I-42d CdSiAs2(110) on F-43m CdTe(110) was studied in r²SCAN+rVV10 with HSE06 band edges, where its valence band discontinuity ΔEv (positive if higher in CdSiAs₂) equals 0.244 eV and its conduction band discontinuity ΔEc (positive if higher in CdSiAs₂) equals 0.406 eV.